Simulation summary

- B3Ir (space group P6_3/mmc, No. 194), V_B^{0} defect (4-fold site), 32 atoms/cell: optB88-vdW mean density of states in a window of roughly ±0.4 eV centred on E_F 0.442 states/eV per atom
- AlCa2O4 (space group I4/mmm, No. 139), Zn_Al defect, 1 out of 5: r2SCAN mean density of states in a window of roughly ±0.4 eV centred on E_F 0.552 states/eV per atom
- MoN (space group Cmcm, No. 63): r²SCAN+D3(BJ)-ATM mean density of states in a window of roughly ±0.4 eV centred on E_F 0.374 states/eV per atom
- CMo2Si (space group P-6m2, No. 187), Nb_Mo defect, 1 out of 18: HSEsol mean density of states in a window of roughly ±0.4 eV centred on E_F 0.361 states/eV per atom